First-principles data

We ran r2SCAN meta-GGA on FrOsF6 (francium osmium fluoride) [R-3m, No. 166] (-2% biaxial strain in the (10-10) plane) and found that its maximum site-projected spin moment is 1.673 μ_B, its strain energy is 1.595 meV/atom and its ⟨σ_∥⟩ (tension positive) is -0.675 GPa.

We ran DFT (PBEsol) on GdTaO4 [P2/c] (+2% biaxial strain in the (001) plane) and found that its maximum site-projected spin moment is 6.869 μ_B, its strain energy is 7.821 meV/atom and its ⟨σ_∥⟩ (tension positive) is 4.844 GPa.

We ran r2SCAN meta-GGA on Na3TiCo2O6 [C2/m] and found that its maximum site-projected spin moment is 2.874 μ_B.

When BaNi2Sn2O7 (barium nickel tin oxide) [I4/mmm, No. 139] is calculated with HSE06 hybrid DFT (remark: not the ground state), the maximum site-projected spin moment is 1.754 μ_B.